Calculated properties

C4H6Cl2N2OV [P-1] by r2SCAN+rVV10 => N 2p electron count per atom (filled states) 3.6, occupied N 2p band center relative to the valence band maximum -5.09 eV, H 1s electron count per atom (filled states) 0.6, occupied H 1s band center relative to the valence band maximum -6.28 eV, Cl 3p electron count per atom (filled states) 5.6, occupied Cl 3p band center relative to the valence band maximum -2.38 eV
Bi$_{2}$NiSbO$_{8}$ [Cmmm] by r2SCAN+U => Bi 6s electron count per atom (filled states) 1.2, Bi 6s-band center vs. E$_{F}$ (occupied states) -10.02 eV, Bi 6p electron count per atom (filled states) 1.1, Bi 6p-band center vs. E$_{F}$ (occupied states) -5.72 eV, Ni 3d electron count per atom (filled states) 8.2, Ni 3d-band center vs. E$_{F}$ (occupied states) -3.79 eV
Dy$_{2}$Cu$_{12}$Ga$_{5}$ [R$\bar{3}$m] by r2SCAN meta-GGA => bare Drude plasma energy 4.18 eV, smallest principal value of unscreened ħω_p 3.87 eV, lowest plasmon energy ħω_pl 14.30 eV, quasi-static Q$_{LSPR}$ (−ε$_{1}$/ε$_{2}$) at 633 nm 0.87, opaque-surface solar absorptance α$_{sol}$ 30 %, visible light transmission (VLT) through a 10 nm film 32 %
Pd$_{7}$AlP$_{2}$Te$_{2}$ [I4/mmm] by r2SCAN meta-GGA => optical reflectivity R at 450 nm 64 %, optical reflectivity R at 550 nm 71 %, optical reflectivity R at 633 nm 69 %, optical reflectivity R at 650 nm 69 %
Cu$_{5}$Zn$_{3}$ [P4/mmm] by r2SCAN meta-GGA => ω$_{p}$ 8.87 eV, rms band velocity at the Fermi level 12.0 ×10⁵ m/s, ρλ 7.64 ×10⁻¹⁶ Ω m², smallest principal plasma frequency 8.13 eV, largest intraband plasma frequency 9.22 eV, resistivity–mean free path product along the best axis 7.09 ×10⁻¹⁶ Ω m²
Sr$_{2}$Zn$_{4}$SnSi$_{3}$ [P$\bar{4}$m2] by r2SCAN meta-GGA => ρ × λ (worst axis) 201 ×10⁻¹⁶ Ω m²
K$_{2}$Ac$_{2}$NpS$_{6}$ [C2/m] by r2SCAN+rVV10 shifted to the HSE06 gap => direct absorption edge (α = 1 μm⁻¹) 2.90 eV, computed E$_{onset}$ − E$_{g}$ 0.10 eV, direct absorption edge (α = 10 μm⁻¹) 4.01 eV, direct contribution to the absorption coefficient at 589 nm 0.00 per μm, ideal solar cell efficiency for a 0.5 μm thick absorber with direct absorption only 4.0 %
Sc$_{2}$GeBr$_{2}$ [R$\bar{3}$m] by r2SCAN+rVV10 => Sc 3d electron count per atom (filled states) 1.7, occupied Sc 3d band center relative to the valence band maximum -2.56 eV, Ge 4s electron count per atom (filled states) 1.4, occupied Ge 4s band center relative to the valence band maximum -8.23 eV, Ge 4p electron count per atom (filled states) 3.4, occupied Ge 4p band center relative to the valence band maximum -1.72 eV
K$_{2}$LaSmSe$_{4}$ [P2/m] by r2SCAN+rVV10 => hole effective mass along the a axis 0.67 mₑ, hole effective mass along the b axis 0.71 mₑ, hole effective mass m$_{h}$* normal to the (001) plane 2.9 mₑ
Mg$_{3}$Ga$_{2}$Se$_{6}$ [R3] by r2SCAN+rVV10 => hole effective mass in the ab plane 4.3 mₑ, effective hole mass along the crystallographic c axis 0.66 mₑ
V2MoTe6 [C2/m] by r2SCAN+rVV10 => V 3d electron count per atom (filled states) 3.9, V 3d-band center vs. E$_{F}$ (occupied states) -1.69 eV, Mo 4d electron count per atom (filled states) 5.4, Mo 4d-band center vs. E$_{F}$ (occupied states) -2.47 eV, Te 5s electron count per atom (filled states) 1.8, Te 5s-band center vs. E$_{F}$ (occupied states) -11.29 eV
Ca6MnN5 [P63/mcm] by r2SCAN meta-GGA => magnetic moment per atom 0.00 μB per atom
Zr$_{4}$MnN$_{2}$ [Cmcm] by r2SCAN meta-GGA => shear modulus G 106 GPa, Young's modulus of elasticity 257 GPa, Poisson's ratio σ 0.21, ρ$_{calc}$ 6.85 g/cm3, bulk modulus B 148 GPa, A^U 0.05
ErPS [Pnma] by r2SCAN shifted to the HSE06 gap => index of refraction for a-polarized light (589 nm) 3.92, RI at 589 nm (along b) 4.06, index of refraction along c at a wavelength of 589 nm 3.20
LaRhAs [P$\bar{6}$m2] by r2SCAN meta-GGA => computed band gap 0.00 eV
BaPd2In [P63/mmc] by r2SCAN meta-GGA => bulk modulus 52 GPa
Mo2ScNaO8 [P-3m1] by r2SCAN meta-GGA => hull distance 10 meV atom⁻¹, cohesive energy E$_{c}$ 5.79 eV atom⁻¹, ρ$_{calc}$ 3.46 g/cm3
TaPt8Al2 [C2/m] by r2SCAN meta-GGA => avg. Bader charge (Ta) 1.86 e, avg. Bader charge (Pt) -0.78 e, avg. Bader charge (Al) 2.20 e
Y$_{6}$SnTe$_{2}$Se$_{3}$ [C2/m] by r2SCAN+rVV10 => shear modulus G 41.7 GPa, Young's modulus of elasticity 105 GPa, Poisson's ratio σ 0.26, ρ$_{calc}$ 5.99 g/cm3, bulk modulus B 72.8 GPa, A^U 1.6
BiScMoO$_{6}$ [P$\bar{3}$1c] by HSE06 hybrid DFT => computed direct band gap 2.26 eV, computed band gap with SOC 1.54 eV, computed min. direct gap (incl. SOC) 1.97 eV
Co(C$_{4}$H$_{6}$N$_{8}$)(N$_{3}$)$_{2}$ [P$\bar{1}$] by r2SCAN+rVV10 => K/μ 1.94, P-wave velocity V$_{P}$ 4.78 km s⁻¹, transverse wave speed c$_{T}$ 2.64 km s⁻¹, Debye velocity 2.94 km s⁻¹, Debye characteristic temperature 408 K, κ$_{min}$ 1.2 W m-1 K-1
NiRh$_{4}$IrGa$_{2}$ [P4/mmm] by r2SCAN meta-GGA => ρ × λ (worst axis) 25.1 ×10⁻¹⁶ Ω m²
Rb$_{6}$Pd$_{2}$O$_{5}$ [Cm] by r2SCAN meta-GGA => hull distance 123 meV atom⁻¹, cohesive energy E$_{c}$ 3.05 eV atom⁻¹, ρ$_{calc}$ 4.52 g/cm3
LaAgF4 [P4/mmm] by r2SCAN meta-GGA => elastic constant C$_{11}$ 141 GPa, elastic constant C$_{12}$ 62.7 GPa, elastic constant C$_{13}$ 46.8 GPa, elastic constant C$_{33}$ 92.9 GPa, elastic constant C$_{44}$ 14.5 GPa, elastic constant C$_{66}$ 28.1 GPa
LaPd$_{3}$Ga$_{2}$ [P6/mmm] by r2SCAN meta-GGA => bare Drude plasma energy 5.12 eV, smallest principal value of unscreened ħω_p 3.65 eV, lowest plasmon energy ħω_pl 12.69 eV, quasi-static Q$_{LSPR}$ (−ε$_{1}$/ε$_{2}$) at 633 nm 0.28, opaque-surface solar absorptance α$_{sol}$ 41 %, visible light transmission (VLT) through a 10 nm film 33 %
TaMo$_{5}$ [C2/m] by r2SCAN meta-GGA => ω$_{p}$ 7.12 eV, rms band velocity at the Fermi level 8.10 ×10⁵ m/s, ρλ 8.30 ×10⁻¹⁶ Ω m², smallest principal plasma frequency 6.92 eV, largest intraband plasma frequency 7.28 eV, resistivity–mean free path product along the best axis 8.06 ×10⁻¹⁶ Ω m²
Ca$_{3}$Y$_{2}$Sb$_{3}$O$_{14}$ [C2/m] by r2SCAN meta-GGA => O 2p electron count per atom (filled states) 5.1, O 2p-band center vs. E$_{F}$ (occupied states) -1.88 eV
La$_{2}$Au$_{3}$Zn$_{4}$Sn [P$\bar{4}$m2] by r2SCAN meta-GGA => La 5d partial density of states at the Fermi level per eV per La atom 1.37, La 4f partial density of states at the Fermi level per eV per La atom 0.14, Au 5d partial density of states at the Fermi level per eV per Au atom 0.080, Zn 3d partial density of states at the Fermi level per eV per Zn atom 0.011, Sn 5s partial density of states at the Fermi level per eV per Sn atom 0.044, Sn 5p partial density of states at the Fermi level per eV per Sn atom 0.40
BaFeTeO$_{6}$ [P312] by HSE06 hybrid DFT => computed direct band gap 1.60 eV, computed band gap with SOC 1.51 eV
TlHSO4 [P21/c] by r2SCAN+rVV10 => heat of formation -1.35 eV atom⁻¹
Na2CaNpTe4 [P2/m] by HSE06 hybrid DFT => computed band gap 1.18 eV
Sc3FeAg [P21/m] by r2SCAN meta-GGA => volume dependence of the magnetic moment, ∂ln m/∂ln V 0.85, bulk modulus B 71.4 GPa